Calculated properties

When Ba3Ru4O16 in P-4 is calculated with r2SCAN, the volume is 17 Å³/atom.

When PaCo2Al in Fm-3m is calculated with r2SCAN, the volume is 16 Å³/atom.

We ran r2SCAN+rVV10 on Be3SiPS2Cl3 in I212121 and found that its volume is 18 Å³/atom.

We ran HSE06+D3 on rhombohedral Bi2 Ge1 I2 in #166 and found that its volume is 34 Å³/atom.

When monoclinic Ag1 Ca1 Hg1 O4 Sc1 in #10 is calculated with r2SCAN, the volume is 15 Å³/atom.

When orthorhombic Co1 Rh2 in #71 is calculated with r2SCAN, the volume is 13 Å³/atom.

We ran r2SCAN on cubic Al1 Co2 Ga3 Rh2 in #224 and found that its volume is 13 Å³/atom.

When tetragonal In31 O32 Tc1 in #99 is calculated with r2SCAN, the volume is 18 Å³/atom.

We ran r2SCAN on tetragonal Mn4 Sb2 Si1 in #140 and found that its volume is 18 Å³/atom.

We ran r2SCAN+rVV10 on Li8PbCd4Sn3Te16 in P-4m2 and found that its volume is 32 Å³/atom.

We ran LDA on hexagonal Ni1 P1 W1 in #189 and found that its volume is 12 Å³/atom.

When tetragonal As2 Cl1 Cu2 Hf4 Na1 Si4 Te2 in #139 is calculated with r2SCAN+rVV10, the volume is 19 Å³/atom.